Calculated properties

r2SCAN gives V2WAl in P4/mmm an interband ε2 (0.5 eV) of 10, an interband ε2 (0.75 eV) of 32, an interband ε2 (1 eV) of 45, an interband ε2 (1.25 eV) of 46, an interband ε2 (1.5 eV) of 36 and an interband ε2 (2 eV) of 35.
r2SCAN+rVV10 gives CsKCd₂BiSb in P3m1, No. 156 an interband ε2 (0.5 eV) of 6.1, an interband ε2 (0.75 eV) of 7.6, an interband ε2 (1 eV) of 5.9, an interband ε2 (1.25 eV) of 4.8, an interband ε2 (1.5 eV) of 4.2 and an interband ε2 (2 eV) of 8.0.
r2SCAN+rVV10 predicts that La₈SiSe₄S₃ in R3̄m, No. 166 has an interband ε2 (0.5 eV) of 46, an interband ε2 (0.75 eV) of 15, an interband ε2 (1 eV) of 5.9, an interband ε2 (1.25 eV) of 3.2, an interband ε2 (1.5 eV) of 2.6 and an interband ε2 (2 eV) of 3.7.
r2SCAN gives SrTcMnP₂ in I4̄m2, No. 119 an interband ε2 (0.5 eV) of 19, an interband ε2 (0.75 eV) of 18, an interband ε2 (1 eV) of 19, an interband ε2 (1.25 eV) of 17, an interband ε2 (1.5 eV) of 18 and an interband ε2 (2 eV) of 15.